Computed values

formula, method, remark, result
orthorhombic strontium zirconate (001) contacted by cubic PtAl (110), r2SCAN+rVV10 with HSE06 band edges, this method failed a lab check: a barrier's change between two metals on one substrate, Ec − EF at the interface 0.915 eV; EF − Ev at the interface 4.39 eV
"bct indium (101) on top of A15 tungsten (110), coincidence cell 3", r2SCAN+rVV10, -, interface separation energy 3.19 J m⁻²; shortest film–substrate distance 2.80 Å; work function difference (In minus W) -0.831 eV
W on BAs(110), r²SCAN, -, interfacial energy 2.10 J m⁻²
cubic calcium oxide (100) on top of low-pressure magnesium boron nitride (101̄2), r2SCAN+rVV10, -, interface separation energy 1.10 J m⁻²; shortest film–substrate distance 1.93 Å; interfacial dipole -0.378 eV
"tetragonal scandium vanadate (101) on top of titanium dioxide (110) [P4₂/mnm], coincidence cell 3", r2SCAN+rVV10, -, interface separation energy 0.786 J m⁻²; shortest film–substrate distance 1.83 Å; interfacial dipole -0.183 eV
Fm-3m Au(100) on Pm-3m CsPbBr3(100), r2SCAN+rVV10, -, shortest film–substrate distance 2.82 Å; interfacial dipole 0.486 eV
titanium disilicide/gallium phosphide (110), r2SCAN with HSE06 band edges, this method failed a lab check: a barrier's change between two contacts on one III–V crystal; this method failed a lab check: a barrier's change between two nitrides or other such compounds on Si or Ge, Ec − EF at the interface 1.03 eV; EF − Ev at the interface 1.20 eV
hexagonal copper aluminum oxide (112̄0)/cubic zirconia (110), r2SCAN+rVV10 with HSE06 band edges, -, valence band discontinuity ΔEv (positive if higher in CuAlO₂) 1.63 eV; conduction band discontinuity ΔEc (positive if higher in CuAlO₂) 0.138 eV